First-principles data

compound	functional	result
ZnCdSe (Zn fraction 0.5625)/Zn0.4375Cd0.5Mg0.0625Se on a (001) Zn0.625Cd0.375Se substrate	HSE06 + spin-orbit coupling	CBO (Zn0.4375Cd0.5Mg0.0625Se relative to Zn0.5625Cd0.4375Se) -0.0300 eV; VBO (Zn0.5625Cd0.4375Se relative to Zn0.4375Cd0.5Mg0.0625Se) 0.0329 eV; computed band gap Eg of Zn0.5625Cd0.4375Se 1.80 eV; computed band gap Eg of Zn0.4375Cd0.5Mg0.0625Se 1.80 eV
In0.1875Ga0.8125As0.75Sb0.25/In0.1875Al0.3125Ga0.5As0.75Sb0.25 on GaAs(001)	HSE06 + spin-orbit coupling	CBO (In0.1875Al0.3125Ga0.5As0.75Sb0.25 relative to In0.1875Ga0.8125As0.75Sb0.25) 0.298 eV; VBO (In0.1875Ga0.8125As0.75Sb0.25 relative to In0.1875Al0.3125Ga0.5As0.75Sb0.25) 0.0996 eV; computed band gap Eg of In0.1875Ga0.8125As0.75Sb0.25 0.726 eV; computed band gap Eg of In0.1875Al0.3125Ga0.5As0.75Sb0.25 1.12 eV